We ran hybrid DFT (HSE06) on Sr-Ge co-doped wurtzite GaN with 8.33% Sr and 8.33% Ge on the cation sites (no applied stress, one SQS realization with cell contents Ga40Sr4Ge4N48) (remark: the same calculation in r2SCAN+rVV10 missed its lab check) and found that its ε∞ (E ⊥ c) is 5.27 and its ion-clamped dielectric constant parallel to c is 5.40.
When an O atom (in OH; bonded to H, and to Si of the surface; donating an H bond to O) of reacted H2O2 (split into CH4O (with CH3 from the slab, with no bond to the surface) and OH (on Si)) on trimethylsilylated α-cristobalite SiO2(101) (2.4 OSiMe3/nm², 2.4 OH/nm²) (adsorption density 0.61 nm⁻²) is calculated with PBEsol ΔSCF on r2SCAN+rVV10 geometries (remark: not checked against measurements; one of several forms of this termination; other products may be lower), the ΔE_B(O 1s) relative to gas-phase H2O2 (O bonded to H and O) is -4.76 eV.
We ran DFT (r2SCAN) on Ni on the Cu site at the (101)[010] symmetric tilt grain boundary of θ-CuAl2 (boundary loaded with 1.08 solute atoms per nm²) (remark: a lower structure of the clean boundary exists) and found that its min. Ni-Al interatomic distance, d_min is 2.34 Å, its min. Ni-Cu interatomic distance, d_min is 2.42 Å and its increase in normal expansion over the pure, solute-free grain boundary is -0.02 Å.
When the reaction Ru(EtCp)* → Ru* + (EtCp)* on Ru(10-11) is calculated with r2SCAN+rVV10//rev-vdW-DF2 (remark: the same calculation in rev-vdW-DF2 missed its lab check; an earlier saddle may be higher; only an estimate, as no saddle converged), the transition-state energy relative to the adsorbed reactant is 1.24 eV.
We ran ωB97X-D3(BJ) on gaseous GaMe3(C2H4)⁺ (doublet, cation of: (ethylene)trimethylgallium) and found that its zero point energy (ZPE) is 4.342 eV.
When Sn-substituted SiGe (F-43m, 0.926% Sn occupancy on the Ge site, 2.2×10²⁰ cm⁻³) (ordered alloy phase, neutral dopant superlattice, r2SCAN cell parameters of the undoped host, -43m symmetry at the dopant) is calculated with DFT (r2SCAN) (remark: not checked against measurements), the mean bond distance between the tin atom and its first neighbours is 2.538 Å, the Sn displacement from the substitutional site is 0.00 Å and the average distance from the original host atom to its nearest neighbors before substitution is 2.402 Å.
We ran HISS on O-vacancy defect in a-In-Ga-Zn-O of metal composition In:Ga:Zn = 2:1:1 (atomic) (N = 171 atoms, sample 3) (remark: a learned potential made the glass; not checked against measurements; the highest saddle's energy is only estimated) and found that its E_m (long-range, from the deepest site), q = +2 is 1.55 eV.
We ran rev-vdW-DF2 on the F penetration TS at CoSi2(111) (Si-terminated) (2.0 × 10¹⁴ F atoms/cm², between the preferred adsorption site and the preferred site up to 2.58 Å below the surface) (remark: the saddle leads to a state with a displaced host atom) and found that its lower transverse-mode frequency of fluorine in the rigid-lattice approximation is 228 1/cm and its F vibrational frequency (higher of two transverse modes, frozen lattice) is 375 1/cm.
When interstitial S in beta-Si3N4 in P63/m (in the lowest form on its migration path) is calculated with DFT (PBEsol) (remark: not checked against measurements), the relaxation volume in charge state 0 is 4.2 Å³.
We ran r2SCAN+rVV10 on wurtzite AlN containing 16.7 at.% scandium relative to total cations ((0001) film, -1% epitaxial strain, one Al40Sc8N48 SQS supercell, single-domain state) (remark: not checked against measurements) and found that its piezoelectric tensor element e33 is 1.72 C m⁻², its piezoelectric tensor element e31 is -0.73 C m⁻², its piezoelectric tensor element e15 is -0.36 C m⁻² and its effective piezoelectric stress coefficient e31,f of a clamped film is -1.43 C m⁻².
When randomly placed Ni vacancies in Ni2Al3 in P-3m1 (6.0 per 100 lattice sites, or 15% of the Ni sites) is calculated with DFT (PBEsol), the DOS at E_F is 0.31 states/(eV atom).
We ran RPBE//r2SCAN+rVV10 on HCl-covered hydroxylated anatase TiO2(001) (terminal OH density 4.7 nm⁻², HCl coverage 6.2 nm⁻²) (1.28 nm^2 surface supercell) and found that its ΔV_vac relative to the unmodified surface, referenced to the bulk-like potential in the slab interior is 0.27 eV.
When an isolated Se⁰–Se⁰ atom pair (lowest state found, E(AB) − E(A) − E(B)) is calculated with scalar-relativistic r2SCAN (remark: not checked against measurements), the pair potential V(r) at r = 2 Å is -3.452 eV.
When the gas-phase reaction Si(NMe2)3(StBu) → Si(NMe2)3 + StBu is calculated with a collision-limit estimate on CCSD(T)//PBE0-D3(BJ) (remark: not checked against measurements), the log10 of an upper bound on the high-pressure rate constant in s⁻¹ at 200 °C is -20.5, the log10 of an upper bound on the high-pressure rate constant in s⁻¹ at 300 °C is -13.2 and the log10 of an upper bound on the high-pressure rate constant in s⁻¹ at 400 °C is -8.1.
When the gas-phase dissociation Ge(dmamp)⁺ → Ge⁺ + dmamp (dmamp: 1-dimethylamino-2-methyl-2-propoxo) is calculated with ωB97M-V//ωB97X-D3(BJ) (remark: not checked against measurements), the ΔE of dissociation at 0 K is 6.77 eV.
We ran LAK on r2SCAN geometries on an O atom (bonded to 4 In; to 3 In without the defect; 3.21 Å from the defect) at an O vacancy holding one H (charge +1; as H on metal; the missing O was bonded to 3 In and 1 Ga; nearest metals In at 2.1 Å, In at 2.4 Å, In at 2.5 Å, Ga at 3.2 Å and Ga at 3.4 Å) in amorphous In-Ga oxide (In:Ga = 3:1) (remark: such values missed their lab check; a learned potential made the glass; includes a lasting rearrangement of the glass) and found that its ¹⁷O quadrupole coupling constant (C_Q) is -2.81 MHz.
When an O atom (bonded to 2 In, 1 Ga and 1 Zn; 2.79 Å from the defect) at an O vacancy holding one H (charge -1; as H on metal; the missing O was bonded to 1 In, 2 Ga and 1 Zn; nearest metals Ga at 1.8 Å, Ga at 2.1 Å, In at 2.3 Å, Zn at 2.4 Å and In at 3.7 Å) in InGaZnO4 with an amorphous structure is calculated with DFT (r2SCAN) (remark: not checked against measurements; a learned potential made the glass; metals trap two of the electrons, and in HSE06 such forms are almost never as stable as charge +1; without the cell's charged background, about 0.2 eV higher per unit of positive charge; with the core hole its sign may differ), the O 1s binding energy shift in the initial-state approximation, relative to the O mean in the pristine film is 0.42 eV and the initial-state ΔBE(O 1s) vs. the same atom without the defect is 0.26 eV.
When GaN (space group P63mc) with 1.39% S occupancy of the N sites (6.1×10²⁰ S atoms per cm³) (neutral dopants in a periodic supercell, undoped r2SCAN lattice parameters, without SOC) is calculated with LAK on r2SCAN geometries (remark: not checked against measurements), the rigid-band Fermi level above the CBM of the pristine host at the same electron density is 0.929 eV and the DOS(E_F) of the pristine host under equivalent rigid-band electron doping is 1.3e+21 per eV per cm³.
When B on Se's site in wurtzite CdSe in P63mc is calculated with DD-RSH-CAM (remark: a further charge may be stable), the maximum stable charge state is 3 e and the lowest value of q among the stable charge states is -1 e.
We ran DFT (r2SCAN) on wurtzite Ga0.75Sc0.25N with B on 8.33% of the cation sites (stress-free, one quasi-random Ga32Sc12B4N48 cell, lowest unconstrained path found for polarization reversal in 48 formula units) (remark: not checked against measurements) and found that its activation barrier for ferroelectric switching is 78.1 meV per formula unit.
We ran transition-state theory on r2SCAN+rVV10 (no better than guessing on published processes) on the initial uptake of bis(ethylcyclopentadienyl)ruthenium after the inhibitor hexanethiol (100 Pa; a full layer wherever it stays) on pristine Cu(111) against a methylated amorphous SiO2 model of SiOCH bearing 2.8 Si-CH3 and 1.4 OH groups per nm² (precursor pressure at the surface 10 Pa) (remark: this method missed its lab check on sticking probabilities; first steps on ideal surfaces, not a film's selectivity; one patch of a glass that a learned potential made; the limits are for a further step that takes 1 s or no time; the slab may have a lower form; this approach missed its lab check on selectivity; uptake on Cu(111) is rough; uptake on SiOCH may be too high) and found that its lower bound on log10(r_uptake on Cu(111) / r_uptake on SiOCH) at 150 °C is -52.4 and its upper bound for the uptake rate on Cu(111) relative to that on SiOCH, as log10, at 150 °C is -48.4.
When gaseous IrMe(CO)3 (name: tricarbonyl(methyl)iridium) is calculated with binary-encounter-Bethe (BEB) theory on Hartree-Fock orbitals with an ωB97M-V threshold (remark: not checked against measurements; Hartree-Fock's electronic state may differ from DFT's), the 70 eV total electron ionisation (EI) cross-section is 16.1 Å², the 100 eV total electron ionisation (EI) cross-section is 16.2 Å², the 200 eV total electron ionisation (EI) cross-section is 13.5 Å², the 500 eV total electron ionisation (EI) cross-section is 8.27 Å² and the 1000 eV total electron ionisation (EI) cross-section is 5.11 Å².
When the reaction O-H* + HfCp2Cl2 → O-Hf(C5H5)Cl2* + CpH (HfCp2Cl2 = dichlorobis(cyclopentadienyl)hafnium) at a full inhibitor layer of (dimethylamino)trimethylsilane (bound by SiMe3(NMe2) + H* → SiC3H9* + C2H7N; 2.5 per nm²) on a-HfO2 with an OH site density of 6.7 sites/nm² (simulation cell cross-section 1.19 nm²) is calculated with ωB97M-V//r2SCAN+rVV10 (remark: not checked against measurements; one patch of a glass that a learned potential made; other bonds change too), the reaction energy to the adsorbed products, relative to the separated reactants is 0.98 eV and the ΔE_rxn (separated reactants → separated products) is 0.90 eV.
We ran RPBE on rescaled rev-vdW-DF2 geometries on substitutional Hf at the Ru site 1.3 Å below the Al-terminated RuAl(100) surface (remark: the same calculation in rev-vdW-DF2 missed its lab check on pure metals) and found that its Hf_Ru defect formation energy with chemical potentials from solid Hf and solid Ru is 1.19 eV and its segregation energy relative to the equivalent site 4.3 Å below the surface (negative if this site is favored) is 1.04 eV.